DFT results

According to mBEEF, V2Al3 in P4/m has a density of states within about 0.4 eV of the Fermi energy of 0.638 states/eV per atom.

At the GGA-PBEsol level, the (1 1 0) TiRu2Pt2Al3 surface in P4mm (10.9 Å thick film) shows a density of states within about 0.2 eV of the Fermi energy of 0.456 states/eV per atom.

According to GGA-PBEsol, ordered Al0.5In0.5Bi2Se4 in P2/m has a density of states within about 0.4 eV of the Fermi energy of 0.402 states/eV per atom.

According to r²SCAN, CaHf3Pd12 in P4/mmm has an a-axis length of 4.003 Å and a length of lattice vector c of 16.06 Å.

According to r²SCAN, Cu2CdSiS2Te2 in Fmm2 has an orientationally averaged effective hole mass (harmonic average) of 0.500 m0.

According to r2SCAN+D3(BJ)-ATM, ZnAl5 in P2/m has a V/N of 15.5 Å³/atom.

At the PBEsol+DMFT level, silver on the iron site (Ag_Fe) (next to 4 Fe and 4 Ge) in Fe3Ge in Fm-3m (4.17% Ag doping) shows a largest lasting magnetic moment of any d shell in the paramagnetic regime of 2.358 Bohr magnetons and a largest equal-time local magnetic moment of any d shell of 2.612 Bohr magnetons.

According to r²SCAN, Ni4CuAuAl10 in C2 has a mean nearest-neighbour (NN) distance of copper for a coordination number of 12 of 2.639 Å and a mean nearest-neighbour (NN) distance of gold for a coordination number of 12 of 2.706 Å.

According to HSE, the (0 1 0) Cu2GeO3 surface in Cc (15.9 Å thick film) (remark: doubtful: the cells may differ in a second way, such as a distortion that only some of them made, so their differences needn't come from the stated change) has an EA of 4.73 eV.

According to r2SCAN+D3(BJ)-ATM+SOC, cadmium on the silver site (Cd_Ag) (site 2 of 5) in Pd4Ag5Sn3 in P3m1 (substitution level 1/20) (remark: doubtful: it includes the strain energy of another functional's geometry) has a substitution energy E_sub of -0.05 eV.

At the HSE06+D3 level, a sheet of Hf2S3Se in Pm (1 layer) shows a cleavage energy of 0.24 J m-2.

According to SCAN, B10N8AsP in C222 (remark: doubtful: it includes the strain energy of another functional's geometry) has a formation energy per atom of -0.76 eV atom⁻¹.